TM run on MnPbSeTe (space group P4mm) (remark: not the ground state) finished: DOS within ~0.4 eV of EF = 0.077 states/eV per atom, near-EF spin polarization = 63.68 %, highest spin moment of any atom = 4.389 Bohr magnetons